{"formula": "CaTaPd6", "sg": "P4/mmm, No. 123", "xc": "OFR2", "remark": "doubtful", "electronic density of states near the Fermi level (within about 0.4 eV) [states/eV per atom]": 0.312}
{"formula": "IrCoNi2Al4", "sg": "R-3m", "xc": "HSEsol", "electronic density of states near the Fermi level (within about 0.4 eV) [states/eV per atom]": 0.177, "spin polarisation of the electronic states near the Fermi level [%]": 35.25, "maximum local spin moment [μB]": 1.521}
{"formula": "Hf6RhSn2", "sg": "P-62m, No. 189", "xc": "GGA-PBEsol", "electronic density of states near the Fermi level (within about 0.4 eV) [states/eV per atom]": 0.817}
{"formula": "Cu3Au-type TiPt3", "case": "La-on-Ti substitution (La_Ti), 1 in every 8 substituted", "xc": "GGA-PBEsol", "electronic density of states near the Fermi level (within about 0.4 eV) [states/eV per atom]": 0.524}
{"formula": "SrAg6Zn6", "sg": "C2/m, No. 12", "case": "neutral vacancy on the Ag sublattice (V_Ag) (site 1 of 3), simulation box of 26 atoms", "xc": "HSE", "electronic density of states near the Fermi level (within about 0.4 eV) [states/eV per atom]": 0.305}
{"formula": "Fe2CoNi4", "sg": "I4/mmm, No. 139", "xc": "vdW-DF-cx", "electronic density of states near the Fermi level (within about 0.4 eV) [states/eV per atom]": 1.371, "spin polarisation of the electronic states near the Fermi level [%]": -35.21, "maximum local spin moment [μB]": 2.391}
{"formula": "Ag2Zn5Al", "sg": "I4/mmm, No. 139", "case": "In-on-Zn substitution (In_Zn) (next to 4 Ag, 2 Al and 6 Zn), 1 in every 20 substituted", "xc": "r2SCAN+SOC", "electronic density of states near the Fermi level (within about 0.4 eV) [states/eV per atom]": 0.285}
{"formula": "Sr2Pd4GeAs3", "sg": "C222, No. 21", "case": "Ba-on-Sr substitution (Ba_Sr), 1 in every 6 substituted", "xc": "GGA-PBEsol", "electronic density of states near the Fermi level (within about 0.4 eV) [states/eV per atom]": 0.519}